Computed values

Q: What does HSE06 hybrid DFT give for an O vacancy holding one H (charge 0; as H on metal; the missing O was bonded to 2 In and 1 Zn; nearest metals In at 2.0 Å, In at 2.0 Å, Zn at 3.0 Å, Zn at 3.3 Å and In at 3.7 Å) in a-In-Zn-O (cation ratio In:Zn = 2:1) (remark: not checked against measurements; a learned potential made the glass; it may ionize in a larger cell)?
A: The energy relative to the average of the states with one more and one fewer electron (positive means this form is never stable) is 0.67 eV.